PBEsol gives the (1 0 0) surface plane of HgS (mercuric sulfide) (space group Pmmn, no. 59) (8.4 Å thick) an ionization energy of 5.78 eV. Experimentally, HgS (phase not stated) has an ionisation energy of 5.9 eV (photoelectric threshold).
LDA gives the (10-10) ScCoGe surface (space group P-62m, no. 189) (22.0 Å thick) (remark: doubtful: it includes the strain energy of another functional's geometry) a γ_surf of 2.36 J/m².
WC predicts that Sc15TaAg8Zn8 (space group I4mm, no. 107) has a DOS near E_F (about ±0.4 eV) of 0.910 states/eV per atom.
r2SCAN-L gives C_i^× in MgCu9In2 (space group C2/m, no. 12) (relative to the pure elements, supercell of 36 atoms) (remark: doubtful: it includes the strain energy of another functional's geometry) an E_form of 2.32 eV.
HSE06 predicts that v_In^× (site 2 of 2) in Zn3In2Ge3N8 (space group Cmm2, no. 35) (relative to the pure elements, supercell of 32 atoms) (remark: doubtful: it includes the strain energy of another functional's geometry) has an E_form of 5.05 eV.
rev-vdW-DF2 gives WB (space group C2/c) a DOS near E_F (about ±0.4 eV) of 0.378 states/eV per atom.
r2SCAN+D3(BJ) predicts that the (0 1 0) ZnGePAs surface (space group Cc, no. 9) (7.8 Å thick) has a theoretical smallest valence-to-conduction band gap at the same k-point of 1.223 eV.
r2SCAN gives the (0 0 1) V2Pd3 surface (space group Cmcm, no. 63) (8.7 Å thick) a γ_surf of 1.73 J/m².